DFT results

1. LuLiK2H6 in Fm-3m, #225: r2SCAN meta-GGA net magnetization 0.00 μB per atom
2. LiNaS in Pnma, #62: r2SCAN meta-GGA net magnetization 0.00 μB per atom
3. WHfO4 in P21/c, #14: SCAN net magnetization 0.00 μB per atom
4. Cd3(SH)S2Cl in Pmn21: r2SCAN+rVV10 net magnetization 0.00 μB per atom